Relaxed structures from a DFT study of interstitial H near the interface of SiO2 on 4H-SiC(1-100)

They can include metastable forms and reference structures, such as a clean host or a free molecule. Learned potentials proposed many of the starting structures, and made any amorphous part.

A periodic cell (C80H5O69Si112, charge -1), relaxed in r2SCAN:
266
Lattice="12.3112 0 0 0 10.0772 0 -0.1149 0.7693 25.09" pbc="T T T"
Si 7.638 5.183 0.193
Si 4.536 5.29 0.173
C 7.788 7.081 0.22
C 1.49 7.197 0.24
C 4.616 7.201 0.153
H 3.047 10.036 0.174
Si 10.754 5.126 0.336
Si 1.478 5.313 0.313
C 10.758 7.004 0.301
Si 6.185 7.778 1.05
Si 6.105 2.701 1.138
Si 3.032 2.793 1.125
C 9.158 4.538 1.13
C 6.082 4.585 1.05
Si 3.055 7.769 1.126
C 9.165 9.689 1.149
Si 9.2 2.693 1.226
Si 12.294 2.65 1.159
C -0.003 4.536 1.172
C 3.041 4.687 1.18
Si 9.291 7.785 1.219
Si 12.234 7.787 1.199
C 3.058 9.637 1.199
C 6.172 9.663 1.155
C 12.283 9.675 1.165
Si 1.512 0.206 2.032
Si 4.603 0.208 2.017
C 1.538 2.097 2.031
C 4.558 2.11 2.004
Si 10.73 0.114 2.087
Si 7.67 0.2 2.08
C 7.636 2.095 2.069
C 10.75 2.066 2.066
H 10.727 8.384 2.082
Si 6.115 5.224 2.873
Si 9.177 5.208 2.917
Si 12.293 5.2 2.947
Si 3.049 5.258 2.945
C 3.064 7.144 2.917
C 6.145 7.123 2.853
C 0.019 7.076 2.951
C 9.166 7.073 2.961
Si 10.747 7.771 3.737
Si 1.521 2.711 3.814
Si 4.576 2.714 3.796
Si 7.652 2.709 3.827
Si 10.746 2.699 3.818
C 1.522 4.593 3.843
C 4.589 4.605 3.805
C 7.639 4.588 3.805
C 10.732 4.588 3.813
Si 1.521 7.747 3.818
Si 7.663 7.732 3.806
Si 4.608 7.758 3.776
C 1.504 9.641 3.82
C 4.601 9.646 3.803
C 7.674 9.628 3.844
C 10.741 9.664 3.896
Si 3.051 0.187 4.693
Si 6.131 0.189 4.702
Si 9.209 0.195 4.736
Si 12.283 0.198 4.724
C -0.02 2.093 4.711
C 3.051 2.083 4.701
C 6.113 2.082 4.693
C 9.199 2.091 4.718
Si 1.507 5.233 5.609
Si 4.59 5.233 5.579
Si 7.66 5.232 5.579
Si 10.738 5.246 5.579
C 1.517 7.127 5.61
C 4.6 7.13 5.572
C 7.665 7.124 5.593
C 10.748 7.131 5.58
Si 3.044 2.71 6.467
Si 6.125 2.709 6.456
Si 9.21 2.716 6.483
Si 12.277 2.717 6.476
C 3.054 4.601 6.496
C 6.12 4.597 6.466
C 9.206 4.604 6.48
C 12.268 4.606 6.495
Si 3.059 7.747 6.478
Si 9.219 7.748 6.47
Si 12.271 7.747 6.481
Si 6.136 7.75 6.47
C -0.025 9.637 6.503
C 3.049 9.636 6.48
C 6.132 9.637 6.482
C 9.209 9.638 6.509
C 4.589 2.083 7.33
C 1.497 2.086 7.359
C 7.665 2.086 7.355
C 10.751 2.095 7.395
Si 1.507 10.267 7.372
Si 4.59 10.265 7.35
Si 7.672 10.268 7.369
Si 10.751 10.272 7.388
Si 6.122 5.23 8.23
C 6.143 7.122 8.247
Si 3.054 5.229 8.277
Si 9.209 5.237 8.254
Si 12.261 5.235 8.273
C -0.038 7.127 8.284
C 3.062 7.123 8.272
C 9.211 7.129 8.263
Si 1.487 2.704 9.124
Si 4.593 2.71 9.078
Si 7.664 2.714 9.118
C 7.656 4.601 9.098
Si 1.511 7.749 9.148
Si 4.621 7.737 9.141
Si 7.677 7.754 9.146
C 4.596 9.622 9.124
C 7.678 9.639 9.148
Si 10.751 2.72 9.18
C 1.488 4.595 9.151
C 4.608 4.599 9.17
C 10.727 4.612 9.21
Si 10.731 7.754 9.176
C 1.503 9.636 9.159
C 10.756 9.644 9.176
C 3.052 2.053 9.916
C 6.109 2.076 9.962
C 9.196 2.085 10.023
Si 3.06 10.232 10.007
Si 6.128 10.268 9.994
Si 9.216 10.279 10.044
C -0.016 2.104 10.11
Si -0.024 10.276 10.081
Si 7.647 5.241 10.842
Si 1.482 5.241 10.914
C 1.517 7.132 10.933
C 4.663 7.119 10.933
C 7.68 7.139 10.938
Si 4.647 5.225 10.979
Si 10.717 5.264 11.013
C 10.711 7.156 10.993
Si 3.034 2.705 11.61
Si 6.067 2.681 11.712
C 3.032 4.593 11.747
Si 9.208 2.691 11.792
C 9.121 4.568 11.776
Si 3.108 7.702 11.775
Si -0.032 7.769 11.809
Si 6.173 7.806 11.83
C 3.073 9.574 11.797
C 6.136 9.68 11.767
C 9.22 9.699 11.84
Si -0.017 2.76 11.924
C 6.207 4.555 11.86
C -0.047 4.655 11.929
Si 9.176 7.821 11.873
C -0.021 9.632 11.884
C 1.609 2.055 12.648
C 4.514 2.095 12.594
C 7.603 2.121 12.633
C 10.733 2.093 12.718
Si 1.565 10.227 12.685
Si 4.59 10.281 12.654
Si 7.648 10.332 12.674
Si 10.759 10.297 12.79
O 8.699 4.947 13.151
O 3.277 6.931 13.234
O 12.238 7.111 13.316
Si 7.154 4.452 13.521
Si 2.986 5.339 13.451
O 6.381 7.497 13.463
O 8.974 7.566 13.51
Si 0.078 5.512 13.613
H 10.664 2.484 13.743
O 7.309 2.84 13.889
O 2.119 2.525 13.953
Si 3.762 2.779 14.124
H 4.623 9.827 14.061
O 1.559 5.251 14.198
O 1.714 9.726 14.22
O 7.609 9.723 14.192
O 4 4.407 14.329
Si 7.654 8.093 14.335
O 10.818 9.835 14.367
O 11.378 5.096 14.804
O 6.65 5.125 14.867
O 4.195 2.082 15.492
O 2.788 7.75 15.736
Si 1.753 9.006 15.661
O 7.646 7.81 15.93
Si 11.181 9.414 15.893
O 0.23 8.523 15.963
Si 11.325 4.686 16.367
Si 6.103 5.17 16.382
O 5.072 6.422 16.445
O 11.014 3.097 16.45
O 9.95 8.672 16.601
O 2.273 10.107 16.747
O 11.507 0.617 16.807
Si 3.984 7.538 16.825
Si 4.186 2.847 16.919
O 5.475 3.795 16.96
O 2.943 3.869 17.089
O 0.437 4.935 17.14
O 10.109 5.452 17.086
O 4.618 9.039 17.088
Si 8.499 8.352 17.24
O 7.406 5.279 17.283
Si 11.69 2.039 17.473
O 0.93 2.428 17.711
Si 3.579 10.158 17.72
Si 1.523 3.934 17.84
O 4.161 1.582 17.938
Si 8.79 5.536 18.023
O 7.766 9.64 17.952
O 3.251 7.109 18.208
O 8.673 7.147 18.348
O 11.025 2.16 18.932
O 8.887 4.365 19.157
O 3.174 9.598 19.187
O 1.803 4.338 19.375
Si 8.015 10.202 19.494
Si 3.326 8.017 19.554
O 9.592 9.796 19.596
O 7.884 1.786 19.776
O 4.809 7.783 20.137
Si 8.548 3.248 20.325
O 11.685 8.16 20.346
Si 11.273 2.166 20.538
O 2.073 7.597 20.45
O 7.009 9.309 20.457
Si 10.661 9.376 20.738
Si 1.201 4.345 20.88
O 0.196 3.085 21.014
O 11.529 10.72 21.033
O 9.895 2.792 21.104
O 0.377 5.739 21.057
Si 0.604 7.347 21.075
Si 6.101 8.066 21.067
O 6.907 6.663 21.226
O 7.759 4.175 21.432
O 2.435 4.154 21.942
O 9.643 8.983 21.917
Si 7.784 5.647 22.16
O 9.222 6.427 22.305
O 5.486 8.35 22.523
O 0.638 7.907 22.568
Si 9.368 7.886 23.048
O 2.939 8.978 23.11
Si 2.743 4.52 23.496
Si 4.474 8.938 23.62
O 4.097 5.428 23.748
O 7.312 5.478 23.711
Si 1.407 8.803 23.656
O 0.765 10.317 23.655
O 4.97 10.503 23.732
O 7.643 0.921 23.828
O 10.498 0.883 23.885
O 1.458 5.434 23.901
O 8.014 8.245 23.902
H 10.684 5.424 24.029
O 10.682 8.069 23.969
Si 6.178 1.125 24.551
Si 11.996 1.059 24.556
Si 9.065 1.225 24.59
O 2.862 3.269 24.564
O -0.088 2.683 24.749
O 5.96 2.735 24.746
O 9.075 2.849 24.8

A periodic cell (C80H5O69Si112, charge -1), relaxed in r2SCAN:
266
Lattice="12.3112 0 0 0 10.0772 0 -0.1149 0.7693 25.09" pbc="T T T"
Si 7.563 5.209 0.189
Si 4.475 5.291 0.211
C 1.413 7.186 0.216
C 4.53 7.192 0.224
H 2.979 10.027 0.188
Si 10.664 5.157 0.316
Si 1.416 5.296 0.298
C 10.592 7.047 0.287
C 7.579 7.085 0.34
Si 2.965 2.791 1.126
C 6.019 4.576 1.068
C 9.087 4.555 1.138
Si 2.975 7.765 1.139
Si 12.173 7.764 1.112
Si 6.037 2.696 1.151
Si 9.115 2.708 1.227
Si 12.224 2.664 1.153
C 12.226 4.554 1.159
C 2.964 4.681 1.197
Si 6.061 7.759 1.164
Si 9.095 7.752 1.181
C 2.973 9.635 1.215
C 12.162 9.645 1.186
C 6.095 9.651 1.21
C 9.128 9.653 1.2
Si 1.425 0.2 2.04
Si 4.522 0.208 2.044
C 1.457 2.096 2.031
C 4.485 2.107 2.019
Si 7.602 0.193 2.11
Si 10.656 0.19 2.1
C 7.573 2.091 2.086
C 10.678 2.089 2.077
Si 6.043 5.221 2.895
Si 9.116 5.222 2.918
Si 12.211 5.21 2.934
C 2.972 7.144 2.936
C 6.048 7.118 2.943
C 12.197 7.111 2.905
Si 2.974 5.256 2.956
C 9.129 7.118 2.957
Si 1.445 2.713 3.818
Si 4.503 2.714 3.808
Si 7.59 2.712 3.84
Si 10.678 2.711 3.838
C 1.438 4.604 3.846
C 4.515 4.602 3.822
C 7.583 4.599 3.818
C 10.665 4.598 3.823
Si 7.593 7.738 3.838
Si 10.672 7.737 3.828
Si 1.428 7.752 3.813
Si 4.516 7.755 3.824
C 1.428 9.641 3.827
C 4.522 9.646 3.831
C 7.605 9.629 3.871
C 10.673 9.627 3.863
Si 2.976 0.189 4.711
Si 6.059 0.191 4.723
Si 9.143 0.186 4.746
Si 12.214 0.189 4.73
C 2.974 2.086 4.712
C 6.048 2.085 4.705
C 9.14 2.084 4.731
C 12.217 2.087 4.721
Si 1.441 5.231 5.62
Si 4.525 5.23 5.597
Si 7.602 5.23 5.598
Si 10.68 5.23 5.6
C 1.442 7.126 5.609
C 4.526 7.127 5.608
C 7.61 7.121 5.617
C 10.688 7.121 5.613
Si 2.98 2.709 6.483
Si 6.065 2.707 6.471
Si 9.153 2.709 6.503
Si 12.218 2.711 6.494
C 2.989 4.599 6.508
C 6.061 4.595 6.479
C 9.15 4.598 6.495
C 12.21 4.6 6.51
Si 2.99 7.745 6.498
Si 6.073 7.747 6.492
Si 9.154 7.746 6.503
Si 12.22 7.746 6.509
C 2.983 9.635 6.496
C 6.073 9.635 6.5
C 9.159 9.635 6.521
C 12.223 9.635 6.511
C 4.528 2.081 7.343
C 1.437 2.083 7.376
C 7.608 2.082 7.367
C 10.696 2.091 7.413
Si 1.448 10.266 7.392
Si 4.53 10.261 7.369
Si 7.617 10.265 7.386
Si 10.698 10.269 7.413
Si 6.072 5.226 8.247
Si 3.001 5.225 8.295
Si 9.162 5.23 8.274
Si 12.214 5.228 8.293
C 3.008 7.12 8.289
C 6.095 7.119 8.264
C 9.167 7.124 8.284
C 12.226 7.122 8.3
Si 1.437 2.7 9.146
Si 4.543 2.706 9.096
Si 7.617 2.708 9.134
C 7.609 4.596 9.11
C 4.548 9.618 9.14
Si 10.706 2.714 9.203
C 1.44 4.59 9.168
C 4.559 4.595 9.182
C 10.683 4.606 9.225
Si 1.465 7.745 9.172
Si 4.573 7.733 9.161
Si 7.63 7.749 9.167
Si 10.688 7.75 9.2
C 1.455 9.632 9.175
C 7.637 9.634 9.162
C 10.716 9.64 9.198
C 3.003 2.05 9.935
C 6.064 2.071 9.971
C 9.151 2.078 10.035
Si 3.014 10.229 10.029
Si 6.085 10.263 10.011
C 12.252 2.1 10.136
Si 9.176 10.273 10.067
Si 12.251 10.273 10.114
Si 1.446 5.237 10.936
Si 7.612 5.235 10.856
Si 4.61 5.219 10.998
Si 10.686 5.257 11.032
C 1.481 7.128 10.951
C 4.627 7.113 10.952
C 7.647 7.133 10.953
C 10.681 7.151 11.01
Si 2.997 2.698 11.635
Si 6.033 2.676 11.724
Si 9.175 2.682 11.806
C 2.996 4.59 11.764
C 9.091 4.559 11.779
Si 3.074 7.7 11.797
Si 12.249 7.767 11.832
C 3.043 9.569 11.812
C 6.107 9.674 11.778
C 6.175 4.55 11.872
C 12.232 4.65 11.95
Si 6.143 7.8 11.855
Si 9.146 7.816 11.889
C -0.04 9.629 11.918
C 9.194 9.694 11.86
Si -0.048 2.753 11.961
C 4.484 2.09 12.596
C 7.57 2.113 12.641
C 1.585 2.043 12.694
C 10.697 2.087 12.74
Si 1.556 10.21 12.746
Si 4.563 10.276 12.669
Si 7.619 10.324 12.692
Si 10.741 10.291 12.824
O 8.678 4.938 13.151
O 3.239 6.936 13.259
O 12.211 7.11 13.333
Si 7.137 4.446 13.534
Si 2.964 5.339 13.473
O 6.365 7.496 13.483
O 8.956 7.557 13.519
Si 0.054 5.513 13.636
H 10.62 2.48 13.764
O 7.279 2.832 13.895
O 2.115 2.527 13.986
Si 3.764 2.78 14.14
H 4.606 9.823 14.073
O 1.536 5.245 14.213
O 7.589 9.715 14.207
O 3.999 4.411 14.322
O 1.79 9.689 14.27
Si 7.644 8.084 14.361
O 10.855 9.835 14.395
O 11.358 5.109 14.825
O 6.676 5.133 14.879
O 4.269 2.081 15.476
Si 1.841 8.989 15.741
O 2.85 7.713 15.89
O 7.684 7.801 15.949
Si 11.24 9.383 15.916
O 0.305 8.523 15.988
O 11.083 3.064 16.395
Si 11.369 4.661 16.382
Si 6.181 5.176 16.415
O 5.174 6.439 16.458
O 10.04 8.554 16.562
O 2.354 10.094 16.82
O 11.505 0.581 16.86
Si 4.259 2.85 16.906
Si 4.12 7.557 16.925
O 5.539 3.801 16.968
O 3.001 3.862 17.003
O 0.498 4.903 17.121
O 4.726 9.084 17.065
O 10.186 5.403 17.162
Si 8.588 8.319 17.241
O 7.51 5.236 17.279
Si 11.751 2.03 17.451
O 1.006 2.39 17.64
Si 1.6 3.895 17.786
Si 3.69 10.164 17.769
O 4.231 1.611 17.94
O 7.97 9.658 17.931
Si 8.856 5.517 18.081
O 3.596 7.142 18.395
O 8.739 7.131 18.364
O 11.122 2.269 18.91
O 8.944 4.393 19.25
O 1.942 4.273 19.314
O 3.392 9.618 19.255
O 9.869 9.829 19.531
Si 8.258 10.195 19.479
O 8.082 1.773 19.72
Si 3.764 8.087 19.732
O 0.013 8.393 19.968
O 5.238 8.012 20.29
Si 8.654 3.203 20.358
Si 11.401 2.233 20.512
O 7.299 9.359 20.456
Si 11.105 9.381 20.483
O 2.539 7.615 20.683
Si 1.327 4.417 20.802
O 11.778 0.717 20.948
O 0.614 5.873 20.878
Si 0.958 7.463 20.948
O 0.261 3.223 20.998
O 10.016 2.77 21.134
O 6.936 6.464 21.215
Si 6.586 8.101 21.382
O 7.802 3.993 21.511
O 10.421 8.517 21.611
O 2.506 4.195 21.924
Si 7.842 5.507 22.151
O 9.35 6.171 22.228
O 0.668 7.95 22.468
O 7.947 8.32 22.541
Si 9.443 7.772 22.615
O 5.524 8.239 22.677
O 2.928 9.001 23.177
Si 2.731 4.53 23.488
Si 1.383 8.807 23.62
O 7.367 5.454 23.731
Si 4.471 8.893 23.653
O 0.708 10.308 23.689
O 4.066 5.44 23.789
O 4.924 10.479 23.765
O 7.588 0.837 23.907
O 10.43 0.865 23.881
O 1.42 5.419 23.891
H 10.627 5.461 24.015
O 10.263 8.162 23.99
H 7.463 8.246 24.399
Si 11.917 1.044 24.556
Si 6.115 1.093 24.592
Si 9.013 1.188 24.616
O 2.816 3.276 24.567
O 5.915 2.707 24.773
O 12.15 2.664 24.765
O 9.011 2.813 24.826

A periodic cell (C80H5O69Si112, charge -1), relaxed in r2SCAN:
266
Lattice="12.3112 0 0 0 10.0772 0 -0.1149 0.7693 25.09" pbc="T T T"
Si 7.633 5.137 0.201
Si 4.537 5.284 0.183
C 7.735 7.047 0.198
C 1.495 7.19 0.238
C 4.607 7.196 0.157
H 3.042 10.039 0.196
Si 10.747 5.127 0.347
Si 1.483 5.302 0.32
C 10.749 7.023 0.356
Si 3.035 2.789 1.142
C 9.16 4.495 1.119
C 6.072 4.574 1.07
Si 3.059 7.77 1.132
Si 6.163 7.778 1.057
Si 9.213 7.786 1.149
Si 9.187 2.624 1.159
Si 0.008 2.669 1.183
Si 6.09 2.696 1.158
C -0.001 4.549 1.188
C 3.039 4.684 1.194
Si 12.279 7.774 1.169
C 3.048 9.637 1.218
C 6.165 9.662 1.171
C 9.203 9.661 1.238
C 12.25 9.655 1.194
Si 4.6 0.207 2.036
C 4.549 2.105 2.034
Si 1.503 0.202 2.055
Si 7.676 0.196 2.087
Si 10.727 0.194 2.092
C 1.544 2.096 2.064
C 7.631 2.086 2.071
C 10.758 2.083 2.067
Si 6.113 5.222 2.879
Si 9.184 5.197 2.895
Si 12.286 5.212 2.95
C 3.056 7.144 2.926
C 6.145 7.121 2.863
C 9.206 7.097 2.919
C 12.289 7.113 2.941
Si 3.049 5.257 2.955
Si 1.52 2.713 3.833
Si 4.573 2.713 3.813
Si 7.656 2.706 3.82
Si 10.744 2.705 3.822
C 4.587 4.605 3.818
C 7.648 4.594 3.804
C 10.732 4.593 3.819
Si 7.673 7.736 3.798
Si 10.741 7.734 3.819
Si 1.513 7.754 3.825
Si 4.606 7.758 3.788
C 1.505 9.64 3.838
C 4.597 9.644 3.822
C 1.514 4.604 3.854
C 7.668 9.624 3.856
C 10.745 9.623 3.861
Si 3.051 0.189 4.709
Si 6.13 0.188 4.713
Si 9.207 0.182 4.728
Si 12.28 0.187 4.727
C 3.048 2.086 4.723
C 6.118 2.083 4.702
C 9.204 2.081 4.719
C 12.282 2.085 4.72
Si 1.506 5.232 5.621
Si 4.59 5.231 5.589
Si 7.662 5.228 5.581
Si 10.736 5.227 5.592
C 1.512 7.126 5.615
C 4.598 7.128 5.583
C 7.67 7.12 5.589
C 10.745 7.119 5.606
Si 3.044 2.709 6.484
Si 6.127 2.707 6.463
Si 9.21 2.707 6.489
Si 12.275 2.71 6.487
C 3.053 4.601 6.507
C 6.123 4.595 6.473
C 9.205 4.597 6.487
C 12.268 4.6 6.505
Si 3.059 7.746 6.487
Si 6.137 7.748 6.473
Si 9.208 7.746 6.487
Si 12.277 7.746 6.501
C -0.03 9.634 6.509
C 3.047 9.635 6.493
C 6.132 9.635 6.493
C 9.214 9.635 6.51
C 4.591 2.082 7.341
C 1.495 2.084 7.371
C 7.666 2.083 7.363
C 10.749 2.091 7.406
Si 1.506 10.266 7.382
Si 4.591 10.263 7.362
Si 7.673 10.266 7.375
Si 10.75 10.269 7.4
Si 6.124 5.227 8.238
Si 3.054 5.227 8.289
Si 9.208 5.231 8.264
Si 12.261 5.229 8.285
C -0.039 7.122 8.294
C 3.062 7.121 8.28
C 6.145 7.12 8.251
C 9.211 7.125 8.273
Si 1.486 2.701 9.136
Si 4.595 2.708 9.089
Si 7.665 2.71 9.128
C 7.657 4.598 9.107
Si 4.623 7.735 9.148
C 4.597 9.62 9.134
Si 10.75 2.717 9.191
C 1.488 4.592 9.161
C 4.609 4.598 9.178
C 10.727 4.609 9.22
Si 1.513 7.747 9.159
Si 7.676 7.751 9.156
Si 10.73 7.752 9.188
C 1.501 9.633 9.167
C 7.681 9.637 9.155
C 10.756 9.641 9.185
C 3.053 2.051 9.926
C 6.111 2.074 9.972
C 9.196 2.083 10.033
Si 3.061 10.231 10.017
Si 6.13 10.267 10.004
C -0.016 2.102 10.121
Si -0.024 10.274 10.092
Si 9.217 10.276 10.055
Si 1.483 5.239 10.926
Si 7.648 5.238 10.852
C 1.518 7.13 10.942
C 4.665 7.117 10.94
C 7.682 7.137 10.946
Si 4.649 5.223 10.989
Si 10.718 5.261 11.025
C 10.712 7.154 11.003
Si 3.036 2.703 11.622
Si 6.068 2.679 11.723
Si 9.21 2.689 11.804
C 3.034 4.591 11.755
C 9.122 4.565 11.785
Si 3.111 7.701 11.784
Si -0.03 7.767 11.819
Si 6.175 7.804 11.841
C 3.074 9.572 11.805
C 6.138 9.678 11.774
C 9.221 9.697 11.849
Si -0.016 2.758 11.937
C 6.208 4.553 11.869
C -0.046 4.653 11.939
Si 9.176 7.82 11.885
C -0.02 9.63 11.893
C 4.516 2.093 12.603
C 7.604 2.119 12.643
C 1.611 2.053 12.66
C 10.734 2.091 12.729
Si 1.568 10.225 12.698
Si 4.592 10.279 12.663
Si 7.649 10.331 12.684
Si 10.762 10.295 12.803
O 8.699 4.947 13.159
O 3.282 6.93 13.241
O 12.24 7.109 13.324
Si 7.155 4.452 13.533
Si 2.99 5.338 13.46
O 6.384 7.497 13.472
O 8.975 7.565 13.52
Si 0.08 5.511 13.625
H 10.665 2.482 13.754
O 7.309 2.839 13.898
O 2.122 2.524 13.962
Si 3.766 2.778 14.137
H 4.626 9.823 14.069
O 1.562 5.251 14.205
O 1.721 9.721 14.231
O 7.61 9.722 14.201
O 4.005 4.406 14.335
Si 7.657 8.092 14.35
O 10.823 9.831 14.377
O 11.381 5.095 14.811
O 6.649 5.127 14.876
O 4.2 2.082 15.503
O 2.796 7.746 15.746
Si 1.76 9.002 15.675
O 7.651 7.813 15.942
Si 11.187 9.414 15.906
O 0.236 8.521 15.971
Si 11.334 4.688 16.378
Si 6.113 5.169 16.398
O 11.025 3.099 16.456
O 5.078 6.418 16.462
O 9.955 8.672 16.607
O 11.519 0.62 16.811
Si 3.989 7.534 16.841
O 2.28 10.104 16.758
Si 4.196 2.847 16.933
O 5.489 3.789 16.969
O 2.959 3.875 17.101
O 0.45 4.938 17.143
O 10.122 5.462 17.093
O 4.623 9.036 17.099
O 7.423 5.276 17.286
Si 8.505 8.356 17.255
Si 11.704 2.042 17.48
O 0.948 2.43 17.704
Si 3.584 10.154 17.735
Si 1.535 3.937 17.848
O 4.166 1.58 17.948
Si 8.804 5.536 18.035
O 7.776 9.648 17.961
O 3.249 7.109 18.221
O 8.679 7.148 18.358
O 11.05 2.172 18.939
O 8.912 4.358 19.156
O 3.179 9.594 19.2
O 1.81 4.341 19.384
Si 8.038 10.21 19.505
Si 3.341 8.013 19.571
O 9.618 9.804 19.584
O 7.904 1.792 19.792
O 4.835 7.782 20.124
Si 8.573 3.258 20.345
O 11.716 8.156 20.307
Si 11.296 2.159 20.547
O 2.099 7.59 20.481
O 7.039 9.306 20.463
Si 10.691 9.37 20.72
Si 1.213 4.347 20.892
O 0.216 3.083 21.027
O 11.574 10.709 21.009
O 9.92 2.783 21.112
O 0.397 5.743 21.078
Si 0.613 7.354 21.075
Si 6.117 8.072 21.074
O 6.892 6.662 21.27
O 7.81 4.209 21.44
O 9.687 8.983 21.899
O 2.449 4.15 21.953
Si 7.822 5.677 22.198
O 9.223 6.504 22.346
O 5.469 8.418 22.5
O 0.606 7.951 22.559
Si 9.322 8.001 23.115
O 2.938 8.919 23.095
Si 2.752 4.513 23.506
Si 1.414 8.807 23.648
Si 4.464 8.947 23.62
O 7.332 5.393 23.738
O 0.862 10.347 23.719
O 7.541 0.947 23.823
O 10.635 1.032 23.837
O 4.101 5.426 23.761
O 7.809 7.998 23.832
O 4.882 10.523 23.789
O 1.467 5.433 23.908
H 10.704 5.437 24.041
O 10.699 7.989 24.008
H 9.164 9.563 24.08
Si 9.091 0.965 24.502
Si 6.128 1.148 24.562
Si 12.056 1.102 24.567
O 2.871 3.271 24.584
O 0.031 2.711 24.796
O 9.057 2.672 24.809
O 5.882 2.752 24.772
